Calculations on a slab model of the monoclinic Hf0.5Zr0.5O2 (110) surface (P21/c, free-standing, 8 cation layers) (Hf/Zr alternating plane by plane, 2×1 in-plane cell, unpassivated) with r²SCAN+rVV10 (remark: not checked against measurements) yield a mean bond length in cation plane 7 from the higher-E_vac surface of 2.129 Å and a mean bond length in cation plane 8 from the higher-E_vac surface of 2.072 Å.